Compound & Space group & Method & Result \\
\hline
Sc$_{3}$WN$_{5}$ & P-1, no. 2 & r²SCAN & V/N 12 Å^3/atom \\
AgPb$_{2}$O$_{4}$ & R-3m, no. 166 & r²SCAN & density 8.57 g cm⁻³; energy relative to competing phases 84 meV atom⁻¹; crystal binding energy relative to isolated atoms 3.61 eV atom⁻¹ \\